Calculated properties

GGA-PBE run on yttrium scandium nitride Y2Sc3N5 (C2/m, no. 12), (100) surface plane, 19.1 Å film finished: average nearest-neighbor distance = 2.185 angstrom, film thickness t from the outermost nuclear positions = 17.75 angstrom, minimum nearest-neighbour distance = 1.964 angstrom
PBE+D3(BJ) run on WSTe (Pm, no. 6), atomically thin sheet, 2 layers finished: average nearest-neighbor distance = 2.538 angstrom, thickness between the outermost atoms = 10.43 angstrom, average spacing between neighboring layers = 6.350 angstrom
GGA-PBE run on HfGeO4 (Cmmm), (100) surface, 16.5 Å film finished: average nearest-neighbor distance = 1.932 angstrom, film thickness t from the outermost nuclear positions = 15.89 angstrom, minimum nearest-neighbour distance = 1.806 angstrom
GGA-PBEsol run on WGeSi (Cmcm), (001) surface, 6.9 Å film finished: average nearest-neighbor distance = 2.543 angstrom, film thickness t from the outermost nuclear positions = 5.137 angstrom, minimum nearest-neighbour distance = 2.488 angstrom
GGA-PBEsol run on GaInNAs(11-20) surface (P3m1, no. 156), 3.7 Å film finished: average nearest-neighbor distance = 2.030 angstrom, film thickness t from the outermost nuclear positions = 2.967 angstrom, minimum nearest-neighbour distance = 1.834 angstrom
GGA-PBE run on TiCoSi (Pnma), (100) surface, 6.1 Å film finished: average nearest-neighbor distance = 2.311 angstrom, film thickness t from the outermost nuclear positions = 5.843 angstrom, minimum nearest-neighbour distance = 2.196 angstrom
DFT-LDA run on intermetallic CoFe2(010) surface (Cmmm, no. 65), 17.6 Å film finished: average nearest-neighbor distance = 2.380 angstrom, film thickness t from the outermost nuclear positions = 15.68 angstrom, minimum nearest-neighbour distance = 2.325 angstrom
GGA-PBEsol run on hafnium zirconium nitride HfZrN (Pmn2_1, no. 31), (100) surface plane, 8.1 Å film finished: average nearest-neighbor distance = 2.148 angstrom, film thickness t from the outermost nuclear positions = 6.317 angstrom, minimum nearest-neighbour distance = 2.055 angstrom
GGA-PBEsol run on Li2GaAlO4 (C2/m), (010) surface, 4.3 Å film finished: average nearest-neighbor distance = 1.867 angstrom, film thickness t from the outermost nuclear positions = 2.927 angstrom, minimum nearest-neighbour distance = 1.745 angstrom
GGA-PBEsol run on Ruddlesden-Popper Ba2PbO4 (I4/mmm), (001) surface, 13.3 Å film finished: average nearest-neighbor distance = 2.301 angstrom, film thickness t from the outermost nuclear positions = 10.87 angstrom, minimum nearest-neighbour distance = 2.120 angstrom
PBE+D3(BJ) run on CdI2-type HfSe2, atomically thin sheet, 5 layers finished: average nearest-neighbor distance = 2.670 angstrom, thickness between the outermost atoms = 27.49 angstrom, average spacing between neighboring layers = 6.077 angstrom
GGA-PBEsol run on In2PSb(11-20) surface (R3m, no. 160), 4.4 Å film finished: average nearest-neighbor distance = 2.568 angstrom, film thickness t from the outermost nuclear positions = 3.164 angstrom, minimum nearest-neighbour distance = 2.490 angstrom